Calculated properties

With HSE06 on r2SCAN geometries, we obtain for a Ga atom (bonded to 4 O; 2.96 Å from the defect) at interstitial H (charge -1; as a hydroxyl; nearest metals In at 2.5 Å, In at 2.7 Å, Zn at 2.7 Å, In at 2.8 Å and Ga at 3.0 Å) in amorphous In-Ga-Zn-O (In:Ga:Zn = 2:1:1) (remark: such values missed their lab check; a learned potential made the glass; metals trap two of the electrons, and in HSE06 such forms are almost never as stable as charge +1; includes a lasting rearrangement of the glass) a ⁷¹Ga QCC (C_Q) of -13.1 MHz. Calculations on gaseous SnH(NH2)3 (name: triamidohydridotin) with ωB97M-V without VV10//ωB97X-D3(BJ) (remark: not checked against measurements) yield an orientationally averaged static electronic polarizability of 10.1 Å³.